{"compound": "Au2InSn4", "space_group": "R-3m, No. 166", "method": "HSE06", "formation energy from the elements [eV atom⁻¹]": -0.04}
{"compound": "C14 TiCr2", "space_group": "P6_3/mmc, No. 194", "method": "r2SCAN", "formation energy from the elements [eV atom⁻¹]": 0.10}
{"compound": "Ge3AsO4F3", "space_group": "P1, No. 1", "method": "vdW-DF-C09", "remark": "doubtful: it includes the strain energy of another functional's geometry", "formation energy from the elements [eV atom⁻¹]": -1.54}
{"compound": "Sr4GaSi3", "space_group": "Pmm2, No. 25", "method": "MACE-MPA-0 (machine-learned potential)", "formation energy from the elements [eV atom⁻¹]": -0.46}
{"compound": "Ta3W2Nb", "space_group": "Cmmm", "method": "PET-OMat-S (machine-learned potential)", "formation energy from the elements [eV atom⁻¹]": -0.05}
{"compound": "WRh", "space_group": "Pmma, No. 51", "method": "r²SCAN+SOC", "formation energy from the elements [eV atom⁻¹]": -0.14}
{"compound": "PbSnZn2S4", "space_group": "R3m", "method": "SevenNet-l3i5 (machine-learned potential)", "remark": "doubtful: it relaxed to a cell whose proportions differ from the given one's by over 8%", "formation energy from the elements [eV atom⁻¹]": -0.48}
{"compound": "MgHf2N", "space_group": "C2/m, No. 12", "method": "PET-OMat-S (machine-learned potential)", "formation energy from the elements [eV atom⁻¹]": -0.90}
{"compound": "As2O2Se", "space_group": "I4/mmm, No. 139", "method": "r2SCAN", "remark": "doubtful", "formation energy from the elements [eV atom⁻¹]": -0.45}
{"compound": "Nb3S2", "space_group": "I4/mmm", "method": "vdW-DF2", "formation energy from the elements [eV atom⁻¹]": -0.77}
{"compound": "CaGa2Te4", "space_group": "P-42m, No. 111", "method": "MS2", "remark": "doubtful: it includes the strain energy of another functional's geometry", "formation energy from the elements [eV atom⁻¹]": -0.58}
{"compound": "Mn2FePtPd2", "space_group": "P4mm, No. 99", "method": "mBEEF", "remark": "not the ground state; doubtful: it includes the strain energy of another functional's geometry", "formation energy from the elements [eV atom⁻¹]": -0.43}